Simulation summary

monoclinic HfZr2O6 [Cm, No. 8] by GGA-PBEsol -> Hill-averaged shear modulus GH 53.08 GPa, Hill-averaged Young's modulus 141.8 GPa, Voigt-Reuss-Hill Poisson ratio ν_VRH 0.335, longitudinal wave speed cL in a polycrystal 5.856 km/s, polycrystalline transverse sound velocity 2.915 km/s
hexagonal RbBrF2 [P6_3/mmc, No. 194], (0001) plane strained biaxially by -2% by GGA-PBEsol -> volume per atom 26.4 Å3/atom
monoclinic AgPbBi [C2/m, No. 12] by GGA-PBEsol (remark: doubtful: the cells may differ in a second way, such as a distortion that only some of them made, so their differences needn't come from the stated change) -> lowest zone-center optical phonon frequency (negative if imaginary) 35.27 1/cm
rhombohedral MgCdZn2Se4 [R3m, No. 160] by GGA-PBEsol -> volume per atom 24.7 Å3/atom
orthorhombic Ca3SiF2 [Cmcm, No. 63] by GGA-PBEsol -> compression modulus 46 GPa
cubic MnRh2Ga [Fm-3m, No. 225] by optPBE-vdW -> N(E) within ~0.2 eV of EF 0.689 states/eV per atom, average Fermi velocity 2.192 10⁵ m/s, spin polarization ratio near the Fermi energy 81.77 %, max. atomic spin moment ms 3.447 μB
LaYPd2O5 [Pm] by r²SCAN (remark: doubtful) -> harmonic mean of the directional hole effective masses 4.156 mₑ
monoclinic MgZn2CdTeSSe2 [Pm, No. 6] by GGA-PBEsol -> E_f -0.70 eV atom⁻¹